a-InGaZnO4 (cooling rate 270 K/ps), O atom (bonded to 2 In and 1 Ga; to 2 In, 1 Ga and 1 Zn without the defect; 3.18 Å from the defect) at an O vacancy (charge +2; the missing O was bonded to 3 In and 1 Ga; nearest metals In at 2.0 Å, In at 2.2 Å, Ga at 2.8 Å, In at 2.8 Å and In at 3.5 Å)
functional: r2SCAN meta-GGA
remark: not checked against measurements; a learned potential made the glass; the structure isn't a minimum in HSE06; includes a lasting rearrangement of the glass; without the cell's charged background, about 0.2 eV higher per unit of positive charge; with the core hole its sign may differ
ΔEB(O 1s, initial state) with respect to the pristine-film O average: -0.20 eV
change in the atom's initial-state O 1s binding energy on introducing the defect: 0.36 eV